First-principles data

Ir in place of one Rh atom 0.2 Å below the Al/Rh-terminated RhAl(110) surface / RPBE on rescaled rev-vdW-DF2 geometries (remark: the same calculation in rev-vdW-DF2 missed its lab check on pure metals) / reaction energy ΔE for host + Ir(s) → Ir-substituted host + Rh(s) 0.23 eV
gaseous MoCl5(hmds), name: (bis(trimethylsilyl)amido)pentachloromolybdenum / G0W0@ωB97X-D3(BJ)//ωB97X-D3(BJ) (remark: not checked against measurements) / electron binding energy of occupied level 19, numbered downward from the highest with degenerate levels taken together 15.7 eV / electron binding energy of occupied level 20, numbered downward from the highest with degenerate levels taken together 16.3 eV / electron binding energy of occupied level 21, numbered downward from the highest with degenerate levels taken together 16.9 eV / electron binding energy of occupied level 22, numbered downward from the highest with degenerate levels taken together 22.5 eV / electron binding energy of occupied level 23, numbered downward from the highest with degenerate levels taken together 22.8 eV / electron binding energy of occupied level 24, numbered downward from the highest with degenerate levels taken together 23.5 eV
monoclinic hafnium oxide, pair made of sulfur at the oxygen position and scandium at the hafnium position, charge 0, spin 1/2, on the O site with 3 Hf at a mean 2.08 Å, about C1 symmetry, nucleus: O with 2 Hf at 2.04 to 2.07 Å and 1 Sc at 2.25 Å, 2.35 Å from the atom with the most spin / hybrid DFT (HSE06) (remark: this charge is never the stable one) / p-orbital spin population in the atom's PAW sphere 0.240 electrons
rutile titanium dioxide, ruthenium at the titanium position, charge -1, spin 1/2, about D2h symmetry / r2SCAN on HSE06 geometries / integrated spin density summed over all O sites 0.20 electrons / integrated spin density summed over all Ru sites 0.80 electrons / integrated spin density summed over all Ti sites 0.00 electrons
4H-silicon carbide, pair made of boron at the silicon position and oxygen at the carbon position, 4H polytype, charge 0, Cs symmetry, local vibrational mode: the only one, mostly of atoms other than the defect's B and O, in a phonon gap / HSE06 at r2SCAN's lattice (remark: its lab check passed, but had no case like this) / ν_harm 719 cm^-1
a-As2Se3, reaction As-Se + HF → As-F + H-Se of one molecule with one As-Se bond, at a single As–Se bond (length 2.43 Å) picked for a low-lying product, the As attacked having 3 Se bonded and the Se leaving having 2 As, angled 88° to the bond, molecule beside it, pre-reaction / r2SCAN+rVV10 (remark: a learned potential made the glass) / distance of the departing selenium atom from the attacked arsenic atom 2.43 Å / d(As–F) between the attacked atom and the F from the molecule 3.23 Å / distance between the attacking molecule's fluorine and the transferring hydrogen 0.96 Å / distance between the leaving Se and the transferred H 5.92 Å
clean (110) surface of InAs, surface In atom (bonded to 3 As, and to Cl of the adsorbate; 0.3 Å below the adsorbate-free surface's top heavy atom) beside the adsorbed product of the step TiCl4 → TiCl3* + Cl*, areal coverage of 0.64 per square nanometer / PBEsol ΔSCF on r2SCAN+rVV10 geometries (remark: its lab check passed, but had no case like this; the product may have lower forms) / In 3d5/2 CLS relative to the substrate component 0.09 eV
hydroxylated (101) surface of α-cristobalite SiO2, 4.9 OH nm⁻², all single silanols, reaction O-ZnMe* + H → O-Zn* + CH4 (ligand's removal by a hydrogen atom; following O-H* + ZnMe2 → O-ZnMe* + CH4; the grafted Zn is bonded to one O of the surface), 1.63 nm² surface cell / HSE06-D3(BJ)//r2SCAN+rVV10 (remark: not checked against measurements) / adsorption energy prior to reaction, negative for binding 0.00 eV / ΔE_rxn from the separated reactants to the separated products -1.43 eV / energy change from separated reactants to products still adsorbed on the surface -1.58 eV / desorption energy of the gaseous product 0.15 eV
antipolar orthorhombic (Pbca) Hf0.5Zr0.5O2 with Sn on 6.25% of the cation sites, clamped to the polar phase's (111) plane at -2% biaxial strain, in its own lowest orientation, one quasi-random Hf15Zr15Sn2O64 cell / DFT (PBEsol) (remark: not checked against measurements) / shortest lattice parameter of the pseudocubic cell 4.977 Å / length of the middle pseudocubic axis 5.027 Å / length of the longest pseudocubic cell edge 5.197 Å
lithium- and phosphorus-codoped wurtzite AlN, with 12.5% and 12.5% of cation sites occupied, respectively, zero stress, single Al36Li6P6N48 SQS, lowest-energy unconstrained switching path found, 48 f.u. reversed / HSE06 on r2SCAN+rVV10 geometries / calculated band-gap energy (at the transition state) 1.45 eV
gas-phase ligand-exchange intermediate (reactants Ti(CH3)Cl3 + Zn(C2H5)2, products Ti(C2H5)Cl3 + Zn(C2H5)(CH3)), singlet, whose only reacting bonds are the old Ti-C and the new Ti-C, off the path / ωB97X-D3(BJ) / r_Zn–C (bond formed during the reaction) 4.56 Å / Zn-C Mayer bond order (bond formed by the reaction) 0.00
the reaction Ti(CH3CH(CH3)O)4* → Ti(CH3CH(CH3)O)3(CH3C(CH3)O)* + H* on Si/Ti-terminated Ti5Si3(0001) / harmonic transition-state theory on r2SCAN+rVV10//rev-vdW-DF2 (remark: the same calculation in rev-vdW-DF2 missed its lab check on barriers; run without spin, with rev-vdW-DF2's change with spin added; the program warned about an electronic state) / log10 kf(200 °C) in s⁻¹ 7.4 / log10 kf(300 °C) in s⁻¹ 8.3 / log10 kf(400 °C) in s⁻¹ 9.0 / base-10 logarithm of the per-site reverse rate constant in s⁻¹ at 300 °C and unit coverages 3.7 / log10 of the reactive uptake coefficient per gas-surface collision at T = 300 °C 0.0
rutile tin dioxide (P42/mnm, no. 136), rhenium at the tin position, charge +2, spin 1/2, about D2h symmetry, nucleus: Re with 6 O at 1.89 to 1.94 Å, part of the defect and with the most spin / r2SCAN on HSE06 geometries (remark: transition-metal guests' couplings missed their lab check; the orbital term is left out, and may be large) / anisotropic ¹⁸⁷Re hyperfine constant b (A∥ = a + 2b) -211 MHz
amorphous phase of In-Ga-Zn-O with 2:3:1 cation stoichiometry, O atom (bonded to 2 In and 1 Ga; 3.11 Å from the defect) at interstitial H (charge -1; as H on metal; nearest metals In at 1.9 Å, In at 1.9 Å, In at 2.8 Å, Ga at 3.0 Å and Ga at 3.1 Å) / DFT (r2SCAN) (remark: such values missed their lab check; a learned potential made the glass; usually not the lowest form at this charge; includes a lasting rearrangement of the glass) / ¹⁷O quadrupolar coupling constant C_Q 5.09 MHz / η (EFG) 0.43
sphalerite-type ZnO with Se on 8.33% of the anion positions, fully relaxed Zn48O44Se4 supercell / r2SCAN+rVV10 / effective coordination of Zn atoms 3.8 / average bond length of Zn 1.984 Å / effective coordination of O atoms 4.0 / average bond length of O 1.976 Å / effective coordination of Se atoms 4.0 / average bond length of Se 2.363 Å
hexagonal ruthenium (P63/mmc, no. 194), free-standing (11-20) slab, 0.68 nm thick,, 5-atomic-layer slab, ordered F adsorption on the top side at a coverage of 5 × 10¹⁴ atoms/cm², conduction along [1-100] at 300 K / RPBE on rescaled r2SCAN geometries (remark: not checked against measurements; functionals differ widely on its moments) / ballistic Landauer conductance per unit width at μ − EF = -0.2 eV 5.88 G₀/nm / ballistic Landauer conductance per unit width at μ − EF = -0.1 eV 5.89 G₀/nm / ballistic Landauer conductance per unit width at μ − EF = +0.1 eV 5.78 G₀/nm / ballistic Landauer conductance per unit width at μ − EF = +0.2 eV 5.54 G₀/nm
monoclinic gallium oxide, pair made of beryllium at the gallium position and sulfur at the oxygen position, charge +1, at a 4-fold site of Ga and a 3-fold site of O, C1 symmetry, atom: the defect's Be, with 3 O and 1 S as neighbours / DFT (r2SCAN) / on-site force constant along the stiffest axis (all other atoms fixed) 17.9 eV/Å² / on-site force constant along the intermediate principal axis (all other atoms fixed) 14.4 eV/Å² / lowest eigenvalue of the single-atom Hessian (all other atoms frozen) 9.73 eV/Å²
TS-4 in the H3PO4-assisted hydrolysis of silicon nitride in water, modelled as Si-N bond cleavage in the SiF3-NHSiF3 cluster, 3 further explicit waters, etchant at 1 mol/L, associative path; at this point: H transfer / B3LYP-D4/C-PCM / distance between the central Si and the leaving N 2.040 Å / magnitude of the imaginary wavenumber 262 cm^-1
cubic iron monoaluminide (Pm-3m, no. 221), (211) cleavage, cleavage through an atomic plane whose atoms are split between the two surfaces, Al-terminated on one side and Fe-terminated on the other / DFT (r2SCAN) (remark: not checked against measurements; a lower, probably false magnetic state was set aside) / work of cleavage into two relaxed (1×1) surfaces 5.26 J m-2
amorphous phase of In-Ga-Zn-O with 1:1:4 cation stoichiometry, O atom (bonded to 1 In, 1 Ga and 2 Zn at 1.84 to 2.19 Å), quenched sample no. 5, free of defects / HSE06 on r2SCAN geometries (remark: such values missed their lab check; a learned potential made the glass) / ¹⁷O quadrupolar coupling constant C_Q 1.62 MHz
V single atom on free-standing 1H-phase MoS2 monolayer with one Nb dopant occupying one Mo site, at the saddle point for penetration through the sheet / r2SCAN+rVV10 / minimum V–Nb separation 2.33 Å / ΔE_def(sheet) 4.77 eV
clean (110) surface of InP, Cl atom (bonded to Mo; Cl-Mo 2.28 Å) of intact adsorbed MoO2Cl2, areal coverage of 0.68 per square nanometer / HSE06 ΔSCF on r2SCAN+rVV10 geometries (remark: its lab check passed, but had no case like this; less sure, as electrons probably drifted into a level that the hole pulls down) / Cl 2p3/2 core-level binding energy (CLBE, from the surface's pre-adsorption vacuum level, aligned to one measured peak) 203.65 eV
reaction H2O2 + Zr(OH)(OSiH3)3 → Zr(OH)(OOH)(OSiH3)2 + SiH3(OH) in aqueous solution, non-ionized species at 1 mol·L⁻¹ in pure water, solvent not modeled explicitly / ωB97M-V/C-PCM//B3LYP-D4 (remark: checked against only a few measurements) / change in Gibbs energy on reaction at 25 °C 12.7 kJ mol⁻¹
theta-Al2O3 (C2/m), Hf on Al's site next to Si on Al's site, charge -1, spin 1/2, on the Al site with 4 O at a mean 1.77 Å and the Al site with 6 O at a mean 1.93 Å, about Cs symmetry, nucleus: O with 2 Al at 1.76 to 1.78 Å and 1 Hf at 2.04 Å, 2.04 Å from the atom with the most spin, mean of 2 alike / hybrid DFT (HSE06) / smallest-magnitude principal value of the ¹⁷O hyperfine tensor -21.7 MHz / intermediate-magnitude principal value of the ¹⁷O hyperfine tensor -21.8 MHz / largest-magnitude principal value of the ¹⁷O hyperfine tensor -44.7 MHz / core correction A1c to the ¹⁷O Fermi-contact hyperfine coupling 4.92 MHz